Task: estimate the PBEsol result for HfZrTa4 (F-43m).
Answer: ΔEf 0.08 eV per atom

Task: estimate the HSE06 result for trigonal CdPb2Se3 (cadmium lead selenide) (P-3m1, no. 164).
Answer: ΔEf -0.60 eV per atom

Q: What does PET-MAD-S 1.6 (machine-learned potential) give for monoclinic AuSn intermetallic (P2/m, no. 10)?
A: The ΔEf is 0.06 eV per atom.
Experiment gives AuSn (NiAs type, P63/mmc) a formation enthalpy of -30.1 kJ/mol, or -0.156 eV/atom (298 K).

Task: estimate the vdW-DF3-opt2 result for rhombohedral VSn intermetallic (R-3m, no. 166).
Answer: ΔEf 0.32 eV per atom

Q: What does r2SCAN give for monoclinic GeO8Ti3 (C2/m, no. 12)?
A: The ΔEf is -2.92 eV per atom.

Task: estimate the PBEsol+D3 result for Be2Cd2STe3 (P-4m2).
Answer: ΔEf -0.38 eV per atom

Task: estimate the PBEsol result for Mg2TiO4 (P-3m1).
Answer: ΔEf -2.85 eV per atom
Measurements on Mg2TiO4 (Fd-3m) find a formation enthalpy of -2165 kJ/mol (298 K).

Q: What does HSE06 give for trigonal Cu2ThSb2 (copper thorium antimonide) (P-3m1, no. 164)?
A: The ΔEf is -0.54 eV per atom.

Q: What does r²SCAN+SOC give for HfRhPt (Imm2)?
A: The ΔEf is -0.83 eV per atom.

Task: estimate the HSE06 result for tetragonal Hf3Mo2Pd intermetallic (P4/mmm, no. 123) (remark: doubtful: it includes the strain energy of another functional's geometry).
Answer: ΔEf -0.27 eV per atom

Task: estimate the MACE-MPA-0 (machine-learned potential) result for tetragonal S8Si2TaY (I-4m2, no. 119).
Answer: ΔEf -0.86 eV per atom

Task: estimate the HSE06 result for Mg3Zn2SeTe4 (R3m).
Answer: ΔEf -0.88 eV per atom